{"compound": "non-crystalline In–Ga–Zn oxide with [In]:[Ga]:[Zn] = 1:1:4", "system": "O atom (neighbours Ga at 1.87 Å (which has 4 O), Zn at 1.94 Å (4 O), In at 2.13 Å (5 O); 2.86 Å from the defect) at an O vacancy (charge +2; the missing O was bonded to 1 In and 2 Zn; nearest metals Zn at 1.9 Å, Zn at 2.2 Å, Zn at 2.6 Å, In at 3.0 Å and In at 3.4 Å)", "method": "LAK on r2SCAN geometries", "remark": "such values missed their lab check; a learned potential made the glass", "oxygen-17 quadrupolar coupling C_Q [MHz]": 3.87, "electric field gradient asymmetry parameter": 0.26}
{"compound": "sphalerite-type Zn0.67Mg0.33O with In occupying 12.5% of the cation sublattice and compensating vacancies occupying 6.25% of it", "system": "stress-free, one quasi-random Zn23Mg16In6O48 cell", "method": "r2SCAN", "remark": "not checked against measurements", "a-axis lattice parameter [Å]": 4.583}
{"compound": "bare β-Ga2O3(010)", "system": "surface Ga atom (bonded to 3 O, and to C of the adsorbate; 0.1 Å above the adsorbate-free surface's top heavy atom) beside reacted GaEt3 (split into C4H10Ga (on O) and C2H5 (on Ga)), coverage 0.73 per nm²", "method": "PBEsol ΔSCF on r2SCAN+rVV10 geometries", "remark": "its lab check passed, but had no case like this; the surface is metastable, as it has a lower form; its calibration, in a metal, may not carry over; other products may be lower", "Ga 2p3/2 BE (vs. E_vac of the adsorbate-free surface, one-point calibration to experiment) [eV]": 1122.50}
{"compound": "bare (-111) surface of the monoclinic polymorph of ZrO2", "system": "ordered monolayer of the carboxylic acid C8H8O2 (R-COOH → RCOO* + H*, R = benzyl, H* on a surface anion), 2.25 molecules per nm², 1 per cell", "method": "BEEF-vdW on rev-vdW-DF2 geometries", "remark": "this kind of calculation missed its lab check; such changes were mostly too negative", "ΔWF upon coating (vacuum-level offset, band bending not included) [eV]": -1.06}